Simulation summary

We ran r2SCAN-L on monoclinic LaCoAl in C2/m and found that its D(E) averaged from about 0.2 eV below to about 0.2 eV above E$_{F}$ is 0.672 states/eV per atom.
We ran HSEsol on a (100)-oriented surface of orthorhombic CaMgCu in Pbcm (d$_{slab}$ = 17.1 Å) and found that its D(E) averaged from about 0.2 eV below to about 0.2 eV above E$_{F}$ is 0.490 states/eV per atom.
When the (0001) surface of Ag3Sn in P63/mmc (9.5 Å film) is calculated with GGA-PBEsol, the D(E) averaged from about 0.2 eV below to about 0.2 eV above E$_{F}$ is 0.295 states/eV per atom.
When YCoAl2 in Cmcm is calculated with SOGGA, the D(E) averaged from about 0.2 eV below to about 0.2 eV above E$_{F}$ is 0.779 states/eV per atom.
When a (10-10)-oriented surface of hexagonal MgCu$_{3}$Zn$_{2}$ in P6$_{3}$/mmc (d$_{slab}$ = 3.6 Å) is calculated with optPBE-vdW (remark: doubtful), the D(E) averaged from about 0.2 eV below to about 0.2 eV above E$_{F}$ is 0.317 states/eV per atom.
We ran HSE on SrLa2 in P-3m1 and found that its D(E) averaged from about 0.2 eV below to about 0.2 eV above E$_{F}$ is 1.066 states/eV per atom and its average band velocity magnitude at E$_{F}$ is 2.729 10⁵ m/s.
We ran rev-vdW-DF2 on a (100)-cut slab of TiTaSi (thickness t ≈ 11 Å (ordered-cell indices), Hf substitution at the outermost Ti sites) and found that its D(E) averaged from about 0.2 eV below to about 0.2 eV above E$_{F}$ is 0.764 states/eV per atom.
We ran r²SCAN on a (010)-oriented surface of orthorhombic CaYRhGa in Amm2 (d$_{slab}$ = 6.0 Å) and found that its D(E) averaged from about 0.2 eV below to about 0.2 eV above E$_{F}$ is 0.844 states/eV per atom.
We ran HSE on a (100)-oriented surface of tetragonal Sr$_{2}$CuO$_{2}$ClI in I4mm (d$_{slab}$ = 7.9 Å) and found that its D(E) averaged from about 0.2 eV below to about 0.2 eV above E$_{F}$ is 0.128 states/eV per atom.
When a (100)-oriented surface of tetragonal Co$_{2}$B in I4/mcm (d$_{slab}$ = 9.8 Å) is calculated with HISS, the D(E) averaged from about 0.2 eV below to about 0.2 eV above E$_{F}$ is 0.089 states/eV per atom, the spin polarization near the Fermi level is 99.13 % and the largest local magnetic moment (spin contribution) is 1.854 μ_B.
When orthorhombic AgInS$_{2}$ in Pmn2$_{1}$ is calculated with r²SCAN, the D(E) averaged from about 0.2 eV below to about 0.2 eV above E$_{F}$ is 0.039 states/eV per atom.
We ran HSE03 on orthorhombic Mg$_{5}$In in Amm2 and found that its D(E) averaged from about 0.2 eV below to about 0.2 eV above E$_{F}$ is 0.396 states/eV per atom.
We ran GGA-PBEsol on a (001)-cut slab of TaRh$_{2}$ (approximately 12 Å thick, with Ir on the outermost Rh sites) and found that its D(E) averaged from about 0.2 eV below to about 0.2 eV above E$_{F}$ is 0.521 states/eV per atom.
We ran GGA-PBEsol on MgYAu2 in P4/mmm (remark: doubtful) and found that its D(E) averaged from about 0.2 eV below to about 0.2 eV above E$_{F}$ is 0.502 states/eV per atom and its average band velocity magnitude at E$_{F}$ is 6.530 10⁵ m/s.
We ran r2SCAN+D3(BJ)-ATM on a (0001)-oriented surface of hexagonal Ti$_{4}$In$_{3}$ in P6$_{3}$/m (d$_{slab}$ = 11.8 Å) and found that its D(E) averaged from about 0.2 eV below to about 0.2 eV above E$_{F}$ is 1.151 states/eV per atom.
We ran rMS-RPBEl on a (010)-cut slab of Ru$_{2}$PtGa$_{3}$ (approx. thickness: 13 Å, orientation: {110} (parent cubic basis), substitution: Fe for outermost Ru) (remark: doubtful) and found that its D(E) averaged from about 0.2 eV below to about 0.2 eV above E$_{F}$ is 0.448 states/eV per atom.